Calculated properties

Q: What does hybrid DFT (HSE06) give for the Al-F pair (Al$_{Hf}$–F$_{O}$) in ferroelectric orthorhombic HfO$_2$?
A: The transition level above valence band (+1/0) is 0.65 eV, the transition level below conduction band (+1/0) is 5.43 eV, the transition level above valence band (0/-2) is 5.58 eV and the transition level below conduction band (0/-2) is 0.51 eV.

Task: estimate the DD-RSH-CAM result for interstitial Ca in Ca3WO6 (P21/c) (remark: further charges may be stable).
Answer: transition level above valence band (+2/+1) 4.67 eV and transition level below conduction band (+2/+1) 1.50 eV

Q: What does hybrid DFT (HSE06) give for Na on Hg's site in Ag2HgI4 (P-42m) (remark: further charges may be stable)?
A: The transition level above valence band (0/-1) is 0.19 eV and the transition level below conduction band (0/-1) is 1.84 eV.

Q: What does hybrid DFT (HSE06) give for the Mg self-interstitial (Mg$_{i}$) in ordered MgSe$_{0.2}$S$_{0.8}$ (I4/mmm, no. 139) (remark: further charges may be stable)?
A: The transition level above valence band (+2/+1) is 2.95 eV and the transition level below conduction band (+2/+1) is 0.56 eV.

Q: What does hybrid DFT (HSE06) give for the Rh self-interstitial (Rh$_{i}$) in ZnRh$_2$O$_4$ (Fd$\bar{3}$m, no. 227)?
A: The transition level above valence band (+2/+1) is 1.25 eV, the transition level below conduction band (+2/+1) is 1.66 eV, the transition level above valence band (+1/0) is 1.33 eV and the transition level below conduction band (+1/0) is 1.57 eV.

Task: estimate the r2SCAN+rVV10 with HSE06 band edges result for a S vacancy (V$_{S}$) in MgPSeS$_2$ (C2/m, no. 12).
Answer: transition level above valence band (+1/0) 0.38 eV, transition level below conduction band (+1/0) 3.07 eV, transition level above valence band (0/-1) 3.02 eV, transition level below conduction band (0/-1) 0.42 eV, transition level above valence band (-1/-2) 3.26 eV and transition level below conduction band (-1/-2) 0.19 eV

Q: What does r2SCAN with HSE06 band edges give for a substitutional O impurity at the N site (O$_{N}$) in Zn$_2$GeSiN$_4$ (P2$_1$, no. 4) (on the 2a site, fractional coordinates 0.06, 0.34, 0.9)?
A: The transition level above valence band (+1/0) is 4.12 eV and the transition level below conduction band (+1/0) is 0.04 eV.

Q: What does r2SCAN with HSE06 band edges give for a N antisite on the S site (N$_{S}$) in Zn$_4$P$_6$N$_{12}$S (I$\bar{4}$3m, no. 217)?
A: The transition level above valence band (0/-1) is 1.34 eV and the transition level below conduction band (0/-1) is 4.48 eV.